Calculated properties

compound  symmetry  functional  result  measured
calcite-type NiCO$_3$  -  r2SCAN+U  density 4.38 g/cm³; energy above competing phases -135 meV/atom  density 4.388 g/cm³ (gaspeite)
strontium cobalt rhenium oxide (Sr$_4$CoRe$_2$O$_{12}$)  No. 166  r2SCAN+U  density 6.80 g/cm³  -